Simulation summary

compound; space group; system; functional; calculated band gap with SOC (negative for band overlap) [eV]
tetragonal ZnPbP8; P4/nmm; temperature: 600, doping: 19; DFT (r2SCAN); 0.19
rhombohedral ordered Hg0.5Cd0.5Te; R3m; temperature: 300, doping: 20; DFT (r2SCAN); 0.00